When tetrakis(dimethylamido)hafnium adsorbed on a full inhibitor layer of benzotriazole (bound by benzotriazole + OH* → C6H4N3* + H2O; 4.2 per nm²) on amorphous HfO₂ surface bearing 6.7 OH groups per nm² (1.19 nm² cell, gas at 10 Pa) is calculated with transition-state theory on ωB97M-V//r2SCAN+rVV10 (remark: not checked against measurements; one patch of a glass that a learned potential made; with estimated vibrations), the log10 of the equilibrium fractional coverage by the intact molecule at 250 °C, ignoring reactions is -6.6.